First-principles data

| crystal | space group | case | theory | remark | result |
|---|---|---|---|---|---|
| dinickel silicide (Ni$_2$Si) | Pnma | (102) facet, outer planes as cut: Si/Ni/Ni/Ni2 at depths of 0.0/0.2/0.7/1.1 Å, axes: 5.0 × 3.7 × 7.0 Å | r2SCAN+rVV10//rev-vdW-DF2 | not checked against measurements | specific surface energy (at mid-range chemical potentials) 2.9 J m-2 |
| V$_2$GeC MAX phase | - | r2SCAN-relaxed structure | DFT (r2SCAN) | - | ballistic-limit conductance per cross-sectional area, current crossing the (0001) plane 0.697 ×10¹⁵ S/m²; ballistic-limit conductance per cross-sectional area, current crossing the (10$\bar{1}$0) plane 0.657 ×10¹⁵ S/m²; ballistic-limit conductance per cross-sectional area, current crossing the (11$\bar{2}$0) plane 0.652 ×10¹⁵ S/m²; ballistic-limit conductance per cross-sectional area, current crossing the (10$\bar{1}$1) plane 0.657 ×10¹⁵ S/m² |
| amorphous gallium zinc oxide (1:5 Ga:Zn) with one O replaced by Cl | - | site: O, original bonds: O–Ga 1.82 Å, O–Ga 1.84 Å, O–Zn 1.98 Å | DFT (r2SCAN) | a learned potential made the glass; not checked against measurements; one site in one model | ΔE$_{rxn}$ of O vacancy filling (½Cl$_2$ reference, charge 0 → +1, E$_F$ = E$_C$, negative when favored) -2.15 eV; ΔE$_{rxn}$ of O vacancy filling (½Cl$_2$ reference, charge +2 → +1, E$_F$ = E$_C$, negative when favored) -1.93 eV |
| gas-phase reaction Ge(NEtMe)4 → GeH(NEtMe)3 + MeN=CHMe | - | - | PBE0-D3(BJ) | not checked against measurements | molar enthalpy of reaction, Δ_rH_m, at 298 K 106.3 kJ/mol; reaction entropy at 298 K and 1 bar 213 J/(mol K) |
| baddeleyite-type hafnium oxide | - | silicon on the hafnium site, charge -2, defect conc. 1E20 cm-3, w/o free-carrier scattering | PBEsol (partly with r2SCAN force constants) + T-matrix and Boltzmann transport | the same calculation in r2SCAN missed its lab check on dopants that give free carriers; the defect's scattering is probably a little low; the host's anharmonic force constants fit less well than usual | mean phonon-defect scattering rate τ⁻¹ at 1.5 THz from the force-constant perturbation V$_K$ alone 5.7 ns⁻¹; mean phonon-defect scattering rate τ⁻¹ at 2 THz from the force-constant perturbation V$_K$ alone 28 ns⁻¹; mean phonon-defect scattering rate τ⁻¹ at 3 THz from the force-constant perturbation V$_K$ alone 82 ns⁻¹; mean phonon-defect scattering rate τ⁻¹ at 4 THz from the force-constant perturbation V$_K$ alone 65 ns⁻¹; mean phonon-defect scattering rate τ⁻¹ at 6 THz from the force-constant perturbation V$_K$ alone 75 ns⁻¹; mean phonon-defect scattering rate τ⁻¹ at 8 THz from the force-constant perturbation V$_K$ alone 91 ns⁻¹ |
| zirconium diboride (ZrB$_2$) | P6/mmm | nickel on the zirconium site, rich limits from the elemental reference phases or the onset of spontaneous vacancy formation, neglecting secondary compound phases | optB86b-vdW on r2SCAN geometries | not checked against measurements; may not be converged with the cell's size | heat of solution of bulk nickel at the Zr-rich limit 4.60 eV; heat of solution of bulk nickel at the B-rich limit 1.44 eV |
| single Fe atom on freestanding pristine monolayer 1T-PtS$_2$ | - | - | HSE06+rVV10 on r2SCAN+rVV10 geometries | not checked against measurements; a trap on the path costs more to leave; assumes that the spin changes freely | penetration barrier through the sheet from the landing site 1.04 eV |
| gaseous SiCl3(NHtBu)⁻ | - | doublet, anion of: (tert-butylamino)trichlorosilane | ωB97X-D3(BJ) | - | Hirshfeld charge of the silicon atom 0.20 e; lowest Cl Hirshfeld atomic charge -0.37 e; highest net charge on an individual chlorine atom from Hirshfeld population analysis -0.25 e; Hirshfeld charge on the tert-butylamido ligand -0.28 e; Hirshfeld spin density on Si 0.54; minimum Hirshfeld atomic spin population ρ$_s$(Cl) 0.07 |
| freestanding (111)-oriented film of cubic ZrO$_2$ (P$\bar{4}$3m, 4 cation layers thick) | - | uncovered surfaces, symmetry kept fixed | one-shot HSE06 on r2SCAN+rVV10 orbitals and geometries | this method missed its lab check; keeps its phase only while its symmetry is held; the k-mesh can miss a band edge | ionisation energy I from bulk E$_v$ at the face with higher E$_{vac}$ 8.36 eV; bulk-referenced ionization potential on the side with the lower vacuum level 8.30 eV |
| clean TiN(100) | - | reaction HexSH → C6H13S* + H* (by S-H scission, on the surface's metal atoms; HexSH = hexanethiol), 1.16 nm² surface unit cell, gas-phase pressure of 10 Pa | transition-state theory on optB88-vdW//r2SCAN+rVV10 | r2SCAN+rVV10 missed its lab check on sticking probabilities; a structure isn't fully relaxed; crowded by its periodic images; with estimated vibrations | Arrhenius activation energy of the reaction from the adsorbed state at 250 °C 0.51 eV; decadic logarithm of the rate coefficient in s⁻¹ for reaction out of the adsorbed state at 250 °C 7.9; common logarithm of the rate coefficient for the reverse process (per second) at 250 °C 4.9; log10 of the reaction probability per impingement at T = 250 °C 0.0 |
| breaking of the Si-O bond in a cluster model of SiO$_2$, Si(OH)F$_2$-OSiH$_3$, on reaction with HF$_2$⁻ in the aqueous phase | - | extra explicit waters: 3, etchant: 1 M, mechanism: associative | DLPNO-CCSD(T)/CBS//B3LYP-D4 plus ωB97M-V/SMD solvation | this method missed its lab check | fourth transition-state free energy with respect to infinitely separated reactants (silicon–oxygen bond cleavage, 25 °C) 3.5 kJ/mol; ΔG of the product complex vs. separated reactants (25 °C) -19.4 kJ/mol |
| O-adsorbed Al(111) (θ = 7.3 O/nm², initially adsorbate-free surface) | - | removal of one surface atom as Al(g), 0.83 nm² surface cell | rev-vdW-DF2//r2SCAN+rVV10 | not checked against measurements; an upper bound | ΔE$_{removal}$ at the most favorable site found, with any ligands drawn from the surface 4.21 eV |
| bare Cu(111) | - | inhibitor layer of tris(dimethylamino)(methyl)silane (bound by SiMe(NMe2)3 → SiC7H20N3* + ½ H2), 1.48 nm² cell | optB88-vdW//r2SCAN+rVV10 | r2SCAN+rVV10 missed its lab check on layers' densities and losses; the full layer is unfavourable at 200 °C and 100 Pa; this layer may not form | saturation density of molecules, until sites are exhausted or further molecules bind over 0.5 eV more weakly than the first 2.7 molecules per nm² |
| interstitial N$_2$ in an amorphous In–Ga–Zn oxide with atomic ratio In:Ga:Zn = 4:2:3 | - | at a site beside a void where it rests at charge 0 as an N2 molecule, with N bonded to Zn at 2.42 Å, and N bonded to Zn at 2.27 Å, Fermi level at the conduction band minimum, against N2 gas | hybrid DFT (HSE06) | a learned potential made the glass; not checked against measurements; without dispersion; one site in one model | formation energy of the defect in the 0 charge state 1.70 eV |
| LaNi$_2$Al$_3$ | Cmcm | r2SCAN-relaxed structure, c < b < a | DFT (r2SCAN) | - | ballistic-limit conductance per cross-sectional area, current crossing the (001) plane 0.355 ×10¹⁵ S/m²; ballistic-limit conductance per cross-sectional area, current crossing the (100) plane 0.438 ×10¹⁵ S/m²; ballistic-limit conductance per cross-sectional area, current crossing the (010) plane 0.374 ×10¹⁵ S/m²; ballistic-limit conductance per cross-sectional area, current crossing the (110) plane 0.406 ×10¹⁵ S/m²; ballistic-limit conductance per cross-sectional area, current crossing the (101) plane 0.369 ×10¹⁵ S/m²; ballistic-limit conductance per cross-sectional area, current crossing the (011) plane 0.341 ×10¹⁵ S/m² |
| one Cu atom on free-standing monolayer 1H-WSe2 with O in place of one Se of the upper face | - | - | RPBE on r2SCAN+rVV10 geometries | not checked against measurements | ΔE‡ for downward passage through the sheet, relative to the landing site on the upper face 2.75 eV; out-of-plane diffusion barrier across the sheet from the bottom side, from the landing site 2.82 eV |
| α-cristobalite SiO2(101) with 4.9 NH2 per nm² | - | etch step (*O)3Si(NH2) + HF(g) + NH3(g) → (*O)2SiF(NH2) + *OH + NH3(g) (HF breaking the Si-O back bond, with NH3 as the proton's relay), 1.63 nm² surface cell | transition-state theory on RPBE//r2SCAN+rVV10 | r2SCAN+rVV10 missed its lab check on barriers; the products lie above the transition state; the surface is metastable, as it has a lower form | log10 k (k in s⁻¹, reaction from the adsorbed state, 25 °C) -11.7; log10 k (k in s⁻¹, reaction from the adsorbed state, 250 °C) -1.7; log10 k (k in s⁻¹, reaction from the adsorbed state, 600 °C) 3.6 |
| the reaction Ti(N(CH3)2)4* → Ti(N(CH3)2)3* + N(CH3)2* on Si-terminated C54-TiSi2(111) | - | - | rev-vdW-DF2 | this method missed its lab check | E$_{TS}$ − E$_{IS}$, with the adsorbed reactant as initial state 0.31 eV; TS energy vs. gas-phase reactant -1.55 eV |
| step in which adsorbed CH$_2$C(O)O and adsorbed O react to give adsorbed CHC(O)O and adsorbed OH on Mo(110) | - | - | RPBE//rev-vdW-DF2 | not checked against measurements | ΔE$_{rxn}$ (species adsorbed separately) 0.98 eV |
| bare W(110) surface | - | tricarbonyl(trimethylenemethane)ruthenium adsorbed on a full inhibitor layer of (dimethylamino)trimethylsilane (bound by SiMe3(NMe2) → SiC5H14N* + ½ H2; 2.0 per nm²), less one molecule per cell,, 1.48 nm² supercell | transition-state theory on rev-vdW-DF2//r2SCAN+rVV10 | not checked against measurements; with estimated vibrations | Arrhenius activation energy of molecular desorption at 250 °C 4.90 eV; log10(k$_{des}$/s⁻¹) for molecular desorption at 150 °C -38.1; log10(k$_{des}$/s⁻¹) for molecular desorption at 250 °C -26.9; log10(k$_{des}$/s⁻¹) for molecular desorption at 350 °C -19.3 |
| D513 Ni2Al3(11-20) / 7 atomic planes of N-terminated rock-salt TiN(111) / D513 Ni2Al3(11-20) junction | - | bottom/middle/top, surface cell ratio 3:14:3, ε$_{max}$ = 4.1%, in-plane rotation of close-packed rows between adjacent crystals 17° (lower interface), 17° (upper interface) | PBEsol + Landauer transport | the same calculation in r2SCAN missed its lab check on sharp joins of pure metals; an idealized interface; its magnetic state is unsure; a lower structure may exist | spin-up areal resistance 11.8 fΩ m²; spin-down channel area-specific resistance 11.8 fΩ m² |
| RhCl(PF₃)₂ on H/Rh(111) at an H precoverage of 12.7 atoms/nm² | - | slab cell with a surface area of 1.57 nm² | optB88-vdW//rev-vdW-DF2 | the same calculation in rev-vdW-DF2 missed its lab check on clean surfaces; it may split as it lands | E$_{ads}$ − E$_{ads}$(clean surface), positive if weaker 0.36 eV |
| oxygen vacancy in low-density amorphous InGaZnO$_4$ (4.75 g/cm³) | - | 168-atom model no. 3 | r2SCAN + transition-state theory | a learned potential made the glass; not checked against measurements | lg(D / cm² s⁻¹) at 100 °C, Fermi level at E$_C$, with trapping at charge 0 -21.6; lg(D / cm² s⁻¹) at 200 °C, Fermi level at E$_C$, with trapping at charge 0 -17.0; lg(D / cm² s⁻¹) at 300 °C, Fermi level at E$_C$, with trapping at charge 0 -14.0; lg(D / cm² s⁻¹) at 400 °C, Fermi level at E$_C$, with trapping at charge 0 -11.9 |
| reaction GeCl$_3$(OH)⁺(g) → GeCl$_3$(g) + OH⁺(g) | - | - | ωB97M-V//ωB97X-D3(BJ) | not checked against measurements | energy of dissociation at 0 K 5.87 eV |
| AlN(0001) with three NH$_2$ and one NH$_3$ per four surface Al atoms | - | reaction N-H* + Ru(dmpd)2 → N-Ru(dmpd)* + Hdmpd (Ru(dmpd)2 = bis(2,4-dimethylpentadienyl)ruthenium), 1.00 nm² surface unit cell, gas-phase pressure of 10 Pa | transition-state theory on rev-vdW-DF2//r2SCAN+rVV10 | this method missed its lab check on sticking probabilities; a lower path may exist; the polar slab has an unscreened field | Arrhenius activation energy of the reaction from the adsorbed state at 250 °C 2.59 eV; decadic logarithm of the rate coefficient in s⁻¹ for reaction out of the adsorbed state at 250 °C -12.3; common logarithm of the rate coefficient for the reverse process (per second) at 250 °C 6.8; log10 of the reaction probability per impingement at T = 250 °C -24.8 |
| tantalum disilicide (TaSi$_2$) | P6$_4$22 | (10$\bar{1}$0) facet, outer planes as cut: Si/Ta2/Si/Si2 at depths of 0.0/0.8/1.5/2.2 Å | rev-vdW-DF2 | not checked against measurements | specific surface energy (at mid-range chemical potentials) 2.8 J m-2; specific surface energy (Si-poor limit) 2.7 J m-2; specific surface energy (Si-rich limit) 2.9 J m-2 |
| hexagonal lanthanum oxide | P$\bar{3}$m1 | vacant lanthanum site, charge -2, spin 1/2, about Cs symmetry, nucleus: La with 8 O at 2.34 to 2.88 Å, 2.75 Å from the atom with the most spin | hybrid DFT (HSE06) | this charge is never the stable one; the state is in doubt | net unpaired spin inside the atomic Voronoi polyhedron -0.008 electrons; l = 1 component of the spin population in the atom's PAW sphere -0.001 electrons; N$_d$↑ − N$_d$↓ in the atom's PAW sphere -0.004 electrons; f-electron spin density integrated over the atomic PAW sphere -0.001 electrons |
| reaction Sc(CH3)Cp2* + H* → ScCp2* + CH4* on Al/Sc-terminated Al3Sc(111) | - | - | harmonic transition-state theory on rev-vdW-DF2 | this method missed its lab check on barriers; the barrier may be far too high, as the path may not begin at the reactant's lowest pose | common logarithm of the rate constant of the forward reaction in s⁻¹ per site, at 200 °C and unit coverages -1.0; common logarithm of the rate constant of the forward reaction in s⁻¹ per site, at 300 °C and unit coverages 1.7; common logarithm of the rate constant of the forward reaction in s⁻¹ per site, at 400 °C and unit coverages 3.6; common logarithm of the rate constant of the back reaction in s⁻¹ per site, at 300 °C and unit coverages -2.1 |
| CaF2 | Fm-3m | interstitial Ta | hybrid DFT (HSE06) | a lower state may be missing; spin-orbit coupling matters here, and is left out; less sure for a partly filled d or f shell; the host's gap may be too narrow; this method missed its lab check | (+4/+3) charge transition level above the VBM 3.86 eV; (+4/+3) charge transition level below the CBM 5.59 eV; (+3/+2) charge transition level above the VBM 5.96 eV; (+3/+2) charge transition level below the CBM 3.49 eV; (+2/+1) charge transition level above the VBM 6.93 eV; (+2/+1) charge transition level below the CBM 2.52 eV |
| w-GaN with 6.25% Si and 2.08% compensating vacancies on the cation sublattice | - | σ = 0, single SQS configuration, Ga$_{44}$Si$_3$N$_{48}$ | DFT (PBEsol) | not checked against measurements | a-axis lattice parameter 3.167 Å; c-axis length 5.165 Å |
| zinc-blende aluminum arsenide | - | oxygen on the arsenic site, charge state +1, off-center O, free-carrier scattering neglected, defect concentration 1×10²⁰ cm⁻³ | r2SCAN + T-matrix and Boltzmann transport | this method missed its lab check on dopants that give free carriers | lattice thermal conductivity κ$_L$ at 300 K in the mass-only approximation for defect scattering 59.8 W m⁻¹ K⁻¹ |
| H-elimination step cyclo[C(CHCH$_3$)CHCHCHCH]* → cyclo[C(CHCH$_2$)CHCHCHCH]* + H* on an IrAl(110) slab with Al/Ir termination | - | - | harmonic transition-state theory on r2SCAN+rVV10//rev-vdW-DF2 | the same calculation in rev-vdW-DF2 missed its lab check on barriers | 200 °C forward rate constant, log10(k/s⁻¹) 8.2; 300 °C forward rate constant, log10(k/s⁻¹) 8.9; 400 °C forward rate constant, log10(k/s⁻¹) 9.4; common logarithm of the rate constant of the back reaction in s⁻¹ per site, at 300 °C and unit coverages 3.9; log10 of the reactive sticking coefficient at 300 °C 0.0 |